Simulation summary

Q: What does r²SCAN+rVV10 give for a single C atom adsorbed on Os(0001)?
A: The d(ad–Os), shortest, most stable site is 1.96 Å, the had at the global-minimum site (zero at the clean surface's outermost atom) is 1.08 Å, the Bader charge at the most stable site is -0.76 e, the abs(μ_spin) on the adatom (Hirshfeld, lowest site) is 0.00 μB and the energy of the hcp hollow relative to the fcc hollow is -0.717 eV.